We ran RPBE//r²SCAN+rVV10 on the etch step (*Si)SiBr3 + Br(g) → *Si• + SiBr4(g) (Br• breaking the last Si-Si back bond; once the site has reacted with 2 HBr) on Si(111) with one H bonded to every outermost Si atom (1.15 nm² cell) (remark: r2SCAN+rVV10 missed its lab check on barriers; its electronic state is in doubt; semilocal DFT tends to lower or remove radicals' barriers; the path was followed in a higher electronic state) and found that its activation energy of the reverse reaction, measured from the adsorbed products is 3.11 eV.